Computed values

1. pyroxene-type BiGaO<sub>3</sub>(100)/rhombohedral AlF<sub>3</sub>(01-12): r2SCAN+rVV10 with HSE06 band edges valence offset (film less substrate) 4.12 eV, conduction offset (film less substrate) -3.68 eV
2. tetragonal ZnF<sub>2</sub>(100)/cubic CaO(100): r2SCAN+rVV10 with HSE06 band edges valence offset (film less substrate) -4.41 eV, conduction offset (film less substrate) -3.57 eV
3. Fm-3m NaBr(100) on R-3c GaF3(10-14): r2SCAN+rVV10 with HSE06 band edges valence offset (film less substrate) 4.47 eV, conduction offset (film less substrate) 2.05 eV
4. cubic GaSb(110)/orthorhombic AlTaO<sub>4</sub>(010): r2SCAN+rVV10 with HSE06 band edges valence offset (film less substrate) 3.31 eV, conduction offset (film less substrate) -1.05 eV
5. tetragonal SrHBr(001)/rock-salt MgO(100): r2SCAN+rVV10 with HSE06 band edges valence offset (film less substrate) -0.874 eV, conduction offset (film less substrate) -2.79 eV
6. tetragonal Sr<sub>4</sub>As<sub>2</sub>O(001)/cubic BaSnO<sub>3</sub>(100): r2SCAN+rVV10 with HSE06 band edges valence offset (film less substrate) 3.33 eV, conduction offset (film less substrate) 2.49 eV
7. cubic SrTe(100)/orthorhombic Ba<sub>2</sub>ZnAs<sub>2</sub>(010): r2SCAN+rVV10 with HSE06 band edges valence offset (film less substrate) -0.831 eV, conduction offset (film less substrate) 0.250 eV
8. rhombohedral BiAlO<sub>3</sub>(11-20)/orthorhombic Ge<sub>2</sub>ON<sub>2</sub>(110): r2SCAN+rVV10 with HSE06 band edges valence offset (film less substrate) -0.0139 eV, conduction offset (film less substrate) -0.792 eV
9. rhombohedral Ga<sub>2</sub>O<sub>3</sub>(0001)/trigonal BaMg<sub>2</sub>Sb<sub>2</sub>(0001): r2SCAN+rVV10 with HSE06 band edges valence offset (film less substrate) -3.55 eV, conduction offset (film less substrate) -0.0860 eV
10. Ima2 Ca2Al2O5(110) on P42/mnm SnO2(100): r2SCAN+rVV10 with HSE06 band edges valence offset (film less substrate) 2.27 eV, conduction offset (film less substrate) 4.70 eV
11. Pnma LaAsTe(001) on F-43m SiC(110), fit 2: r2SCAN+rVV10 with HSE06 band edges valence offset (film less substrate) 1.62 eV, conduction offset (film less substrate) -0.144 eV
12. F-43m BN(100) on P-4m2 Ga2AsP(001) [zincblende (100)]: r2SCAN+rVV10 with HSE06 band edges valence offset (film less substrate) -0.875 eV, conduction offset (film less substrate) 3.16 eV
13. rhombohedral Bi<sub>2</sub>Se<sub>3</sub>(0001)/monoclinic NdCuS<sub>2</sub>(001): r2SCAN+rVV10 with HSE06 band edges (remark: 4f levels left out) valence offset (film less substrate) 0.296 eV, conduction offset (film less substrate) -1.55 eV
14. rhombohedral Ge<sub>4</sub>As<sub>2</sub>Te<sub>7</sub>(0001)/cubic Rb<sub>2</sub>TeCl<sub>6</sub>(111): r2SCAN+rVV10 with HSE06 band edges valence offset (film less substrate) 2.18 eV, conduction offset (film less substrate) -0.732 eV
15. Cmc21 Cs2Se3(010) on R-3m NaYS2(10-14): r2SCAN+rVV10 with HSE06 band edges valence offset (film less substrate) 0.332 eV, conduction offset (film less substrate) -1.21 eV
16. monoclinic Bi<sub>2</sub>O<sub>3</sub>(010)/rhombohedral GeSb<sub>2</sub>Te<sub>4</sub>(0001): r2SCAN+rVV10 with HSE06 band edges valence offset (film less substrate) -1.29 eV, conduction offset (film less substrate) 1.55 eV
17. tetragonal Ca<sub>2</sub>ZnN<sub>2</sub>(001)/rhombohedral Ga<sub>2</sub>O<sub>3</sub>(0001): r2SCAN+rVV10 with HSE06 band edges valence offset (film less substrate) 4.15 eV, conduction offset (film less substrate) 1.11 eV
18. cubic HfO<sub>2</sub>(111)/monoclinic ZnV<sub>2</sub>O<sub>6</sub>(201): r2SCAN+rVV10 with HSE06 band edges valence offset (film less substrate) 0.0894 eV, conduction offset (film less substrate) 1.94 eV
19. trigonal MgBe<sub>2</sub>N<sub>2</sub>(10-11)/cubic Ge(100), coincidence cell 3: r2SCAN+rVV10 with HSE06 band edges valence offset (film less substrate) -1.05 eV, conduction offset (film less substrate) 3.71 eV
20. cubic Y<sub>2</sub>O<sub>3</sub>(110)/cubic HfO<sub>2</sub>(110): r2SCAN+rVV10 with HSE06 band edges valence offset (film less substrate) -0.740 eV, conduction offset (film less substrate) -0.494 eV
21. tetragonal MnF<sub>2</sub>(110)/rhombohedral SbI<sub>3</sub>(10-11): r2SCAN+rVV10 with HSE06 band edges valence offset (film less substrate) -0.751 eV, conduction offset (film less substrate) 1.88 eV
22. orthorhombic OsAs<sub>2</sub>(010)/tetragonal Si<sub>3</sub>Ge(210) [diamond structure (310)]: r2SCAN+rVV10 with HSE06 band edges valence offset (film less substrate) -0.755 eV, conduction offset (film less substrate) -0.326 eV
23. tetragonal Ba<sub>2</sub>OTe(001)/cubic Ca<sub>3</sub>BiN(100): r2SCAN+rVV10 with HSE06 band edges valence offset (film less substrate) -2.38 eV, conduction offset (film less substrate) -0.677 eV
24. R-3c AlF3(01-12) on Cmc21 Si2N2O(110): r2SCAN+rVV10 with HSE06 band edges valence offset (film less substrate) -3.91 eV, conduction offset (film less substrate) 0.187 eV
25. orthorhombic KAuO<sub>2</sub>(010)/orthorhombic BaZnOS(010), coincidence cell 2: r2SCAN+rVV10 with HSE06 band edges valence offset (film less substrate) 2.06 eV, conduction offset (film less substrate) 1.59 eV
26. rhombohedral ZnPtF<sub>6</sub>(01-12)/monoclinic ScAl<sub>3</sub>N<sub>4</sub>(010) [wurtzite (11-20)]: r2SCAN+rVV10 with HSE06 band edges valence offset (film less substrate) -1.01 eV, conduction offset (film less substrate) -1.78 eV
27. hexagonal AlN(10-10)/orthorhombic Na<sub>2</sub>PtO<sub>2</sub>(011): r2SCAN+rVV10 with HSE06 band edges valence offset (film less substrate) 0.201 eV, conduction offset (film less substrate) 2.66 eV
28. orthorhombic LaGaO<sub>3</sub>(001)/tetragonal CuGaSe<sub>2</sub>(110), coincidence cell 2: r2SCAN+rVV10 with HSE06 band edges valence offset (film less substrate) -3.12 eV, conduction offset (film less substrate) 1.02 eV
29. fluorite CaF<sub>2</sub>(110)/rhombohedral Bi<sub>2</sub>Te<sub>2</sub>S(0001), coincidence cell 2: r2SCAN+rVV10 with HSE06 band edges valence offset (film less substrate) -3.35 eV, conduction offset (film less substrate) 5.91 eV
30. P63/mmc Mg3BN3(10-12) on I4/mmm Ca2ZnN2(001): r2SCAN+rVV10 with HSE06 band edges valence offset (film less substrate) -0.706 eV, conduction offset (film less substrate) 0.274 eV
31. rhombohedral La<sub>4</sub>Ti<sub>3</sub>O<sub>12</sub>(01-12)/TiO<sub>2</sub>(101) [P4<sub>2</sub>/mnm]: r2SCAN+rVV10 with HSE06 band edges valence offset (film less substrate) -0.525 eV, conduction offset (film less substrate) 0.596 eV
32. tetragonal ScVO<sub>4</sub>(101)/tetragonal HgCdTe<sub>2</sub>(100) [zincblende (110)]: r2SCAN+rVV10 with HSE06 band edges valence offset (film less substrate) -3.08 eV, conduction offset (film less substrate) 0.628 eV